First-principles data

We ran Stillinger-Weber (force field) on monoclinic ordered Hg0.75Zn0.25Se0.75Te0.25 [Pm] (remark: without LO-TO splitting) and found that its top zone-centre optical mode is 296 1/cm. When tetragonal WRu2Co intermetallic [P4/mmm] is calculated with DFT-PBEsol (remark: without LO-TO splitting), the top zone-centre optical mode is 215 1/cm. We ran DFT-r2SCAN on C11b Cr2Al [I4/mmm] (+1.6% biaxial strain in the (110) plane, other dimensions held) (remark: without LO-TO splitting) and found that its top zone-centre optical mode is 393 1/cm. We ran DFT-r2SCAN on orthorhombic rubidium barium tantalum oxide RbBa2TaO5 [Immm] (biaxially strained by -0.8% in the (010) plane) (remark: without LO-TO splitting) and found that its top zone-centre optical mode is 686 1/cm. We ran MACE-MPA-0 (machine-learned potential) on Ni2AuSn2 [P3m1] (remark: without LO-TO splitting) and found that its top zone-centre optical mode is 215 1/cm. We ran DFT-PBEsol on tetragonal magnesium aluminum selenide MgAl2Se4 [P-42m] (remark: without LO-TO splitting) and found that its top zone-centre optical mode is 411 1/cm. We ran PET-OMat-S (machine-learned potential) on trigonal Sc2Cu3Zn intermetallic [P-3m1] (remark: without LO-TO splitting) and found that its top zone-centre optical mode is 245 1/cm. We ran DFT-PBEsol on tetragonal cadmium tin lead arsenide Cd2SnPbAs4 [I-42m] (remark: without LO-TO splitting) and found that its top zone-centre optical mode is 216 1/cm. We ran DFT-HSE06 on Ag2CuZn [C2/m] (remark: without LO-TO splitting) and found that its top zone-centre optical mode is 188 1/cm. We ran DFT-r2SCAN on hexagonal CuAl intermetallic [P6/mmm] (remark: without LO-TO splitting) and found that its top zone-centre optical mode is 358 1/cm. When triclinic H3BOF4 [P-1] (at a pressure of 1.5 GPa) is calculated with rVV10 (remark: without LO-TO splitting), the top zone-centre optical mode is 3142 1/cm. We ran DFT-PBEsol on orthorhombic ordered Sc0.5Al0.5N [Pmc2_1] (ε_[010] = +0.75%, uniaxial) (remark: without LO-TO splitting) and found that its top zone-centre optical mode is 744 1/cm.